Calculated properties

We ran MACE-MPA-0 (machine-learned potential) on trigonal NbMoSi₂C₄ (P3m1) and found that its lowest zone-center optical phonon frequency (negative if imaginary) is 75.14 1/cm.
We ran GGA-PBEsol on CoPt3 (P4/mmm) and found that its lowest zone-center optical phonon frequency (negative if imaginary) is 85.53 1/cm.
We ran PET-OMat-S (machine-learned potential) on rhombohedral Zr-Ti-V-Pt compound ZrTiV₃Pt (R3m) and found that its lowest zone-center optical phonon frequency (negative if imaginary) is 132.1 1/cm.
We ran MACE-MPA-0 (machine-learned potential) on monoclinic Hf-Mn-Fe-Co compound Hf₄Mn₂Fe₃Co₃ (C2/m) and found that its lowest zone-center optical phonon frequency (negative if imaginary) is 68.96 1/cm.